Simulation summary

an adatom of Ti on free-standing monolayer PdSe2 (pentagonal) | HSE06 hybrid DFT (remark: an unsure charge correction; such values missed their lab check) | trap level E_t − E_v (-1/-2): 2.73 eV | trap depth E_c − E_t (-1/-2): -0.51 eV | defect level ε(-1/-2) with respect to the vacuum level: -3.25 eV
an isolated pair of neutral Si and Pd atoms, lowest electronic state found, the interaction energy over the bare nuclei's repulsion | scalar-relativistic r²SCAN (remark: not checked against measurements) | screening function Φ(R = 1.8 Å): -0.000441 | screening function Φ(R = 2 Å): -0.000737
a-In–Ga–Zn–O with cation ratio In:Ga:Zn = 5:1:3, Zn atom (with a share of the trapped electrons; neighbours O at 2.03, 2.03 and 2.07 Å; nearest metal In at 2.62 Å; 2.39 Å from the defect) at interstitial H (charge -1; as a hydroxyl; nearest metals Zn at 2.4 Å, In at 2.6 Å, Zn at 2.6 Å, In at 2.7 Å and Zn at 2.9 Å) | r2SCAN meta-GGA (remark: a learned potential made the glass; it may ionize in a larger cell; metals trap two of the electrons, and in HSE06 such forms are almost never as stable as charge +1; includes a lasting rearrangement of the glass) | increase in s-electron count within the atomic sphere relative to the same atom without the defect: 0.09
vacuum-separated Hf₀.₅Zr₀.₅O₂ (101) slab containing 8 cation planes and constructed from the nonpolar orthorhombic structure (space group Pbcn), indexed with a = 4.9 Å, b = 5.7 Å, c = 5.2 Å, alternating Hf/Zr layers, no adsorbates | r²SCAN+rVV10 (remark: not checked against measurements; it may have no barrier to the lower form; only metastable) | interplanar spacing of cation planes 1 and 2, indexed from the surface with the higher vacuum energy level: 1.194 Å | interplanar spacing of cation planes 2 and 3, indexed from the surface with the higher vacuum energy level: 2.136 Å | interplanar spacing of cation planes 3 and 4, indexed from the surface with the higher vacuum energy level: 1.598 Å | interplanar spacing of cation planes 4 and 5, indexed from the surface with the higher vacuum energy level: 1.941 Å | interplanar spacing of cation planes 5 and 6, indexed from the surface with the higher vacuum energy level: 1.629 Å | interplanar spacing of cation planes 6 and 7, indexed from the surface with the higher vacuum energy level: 2.156 Å
solid Ca(C9H10BN6)2 (C9H10BN6 has SMILES c1cnn([BH-](n2cccn2)n2cccn2)c1), molecular solid, P21/c, 4 f.u. per primitive cell, assumed isostructural with the strontium analogue | r²SCAN+rVV10//rev-vdW-DF2 (remark: the same calculation in rev-vdW-DF2 missed its lab check on differences between like compounds) | static energy of sublimation ΔE_sub, phonons and molecular vibrations excluded: 167.2 kJ/mol | subl. enthalpy (298 K, ΔE_static − 2RT approximation): 162.2 kJ/mol
Si substituting for Sc at the Σ11 (113)[1-10] symmetric tilt grain boundary in L12 Al3Sc, GB solute coverage = 0.9 atoms nm⁻² | DFT (PBEsol) (remark: not checked against measurements) | E_seg (best site, relative to the matching site in bulk Al₃Sc, negative if bound): -1.17 eV
dissociative attachment process e + SiH₂Cl₂ → H + SiHCl₂⁻ in the gas phase | B2GP-PLYP-D3(BJ)//ωB97X-D3(BJ) (remark: not checked against measurements) | 0 K thermochemical limit for the reaction: 1.55 eV
3C-SiC (F-43m) with B on 6.25% of the Si sites (3.0×10²¹ cm⁻³), periodic array of neutral dopants, at the undoped r2SCAN lattice, no spin-orbit coupling | LAK on r²SCAN geometries (remark: the same calculation in HSE06 missed its lab check) | calculated change in E_g on adding as many holes to the undoped host in jellium: 0.082 eV | optical effective mass of the undoped host with the same number of holes in a jellium background: 0.742 m0 | unscreened ħω_p (undoped host, same hole concentration in jellium): 2.37 eV
gaseous ReF, name: rhenium monofluoride | PBE0-D3(BJ)//ωB97X-D3(BJ) (remark: a ground state's spin is unsure) | quintet → septet electronic energy change ΔE_el: 0.03 eV
gas-phase ion-pair formation e⁻ + GaMe(nBu) → Ga(nBu)⁺ + CH3⁻ + e⁻ | ωB97M-V//ωB97X-D3(BJ) (remark: not checked against measurements) | 0 K thermochemical limit for the reaction: 8.58 eV
amorphous InGaZnO4 of low density (5.53 g/cm³), O atom (bonded to 3 In and 1 Ga; 3.15 Å from the defect) at an O vacancy holding two H (charge +2; as one H on metal and a hydroxyl; the missing O was bonded to 2 In and 1 Zn; nearest metals In at 2.1 Å, In at 2.1 Å, Zn at 2.6 Å, Zn at 3.6 Å and Zn at 3.6 Å) | r2SCAN meta-GGA (remark: not checked against measurements; a learned potential made the glass; without the cell's charged background, about 0.2 eV higher per unit of positive charge; with the core hole its sign may differ) | O 1s binding energy shift without final-state effects, relative to the O average in the defect-free film: 0.32 eV | defect-induced initial-state shift in the O 1s binding energy of the same atom: 0.09 eV
dissociative electron ionisation of an isolated AsH(NH₂) molecule giving neutral As(NH₂), H⁺ and 2 outgoing electrons | CCSD(T)//ωB97X-D3(BJ) (remark: not checked against measurements; a ground state's spin is unsure) | 0 K thermochemical limit for the reaction: 16.48 eV
Si(100)-(2×1), with one NH2 and one H on each dimer, and every NH2 on the same side of the row, F atom (bonded to Si of the surface; one of 2 alike) of reacted F2 (split into 2 × F (on Si)), coverage 0.85 per nm² | PBEsol ΔSCF on r²SCAN+rVV10 geometries (remark: other products may be lower) | binding energy E_b of the fluorine 1s level with respect to the vacuum level of the surface without adsorbates (calibrated to one measured line): 689.84 eV
dissociative ionization of gas-phase BCl(OH)₂ by electron impact to give B(OH)₂⁺ + Cl + 2e⁻ | r²SCAN-D4//ωB97X-D3(BJ) (remark: not checked against measurements) | 0 K thermochemical limit for the reaction: 12.02 eV
dissociation of adsorbed SiH₃OH into adsorbed SiH₂OH and H on W(110) | harmonic transition-state theory on RPBE//rev-vdW-DF2 (remark: it probably has a faster way to split) | log10 of the forward rate coefficient in s⁻¹ at 200 °C: 12.8 | log10 of the forward rate coefficient in s⁻¹ at 300 °C: 12.9 | log10 of the forward rate coefficient in s⁻¹ at 400 °C: 12.9 | log10 of the reverse rate constant in s⁻¹ at 300 °C, per site at unit coverages: 9.5 | base-10 logarithm of the reactive sticking coefficient at 300 °C: 0.0
fluorinated rutile TiO₂(110) surface with 5.2 terminal and 5.2 bridging F atoms per nm², etch step *TiF2 + *O + HF(g) + HF(g) → *TiF2-F + *O-H + HF(g) (HF splitting its H-F bond over TiF2 and O, with a second HF as the proton's relay), initial bond lengths of one Ti at the site: Ti–O 1.86, 1.90, 1.90, 2.02 Å and Ti–F 1.97, 1.97 Å, 1.15 nm² cell | r²SCAN+rVV10 (remark: sensitive to the slab's thickness; the surface is metastable, as it has a lower form) | zero-point energy correction to the activation barrier, relative to the adsorbed state: -0.08 eV | ZPVE correction to the saddle-point energy relative to isolated reactants: 0.07 eV | ZPE correction to the coadsorption energy of the two reactant molecules before reaction: 0.14 eV | reaction ZPE change, ΔZPE_rxn (separated products minus separated reactants): 0.14 eV